Calculated properties

We ran r²SCAN on the (10-12) facet of Y2CSe [P6_3/mmc, No. 194] and found that its surface energy is 1.22 J/m². We ran r²SCAN+rVV10 on the (001) facet of GdFeSc30Te16Se32 [Fmm2, No. 42] and found that its surface energy is 0.70 J/m².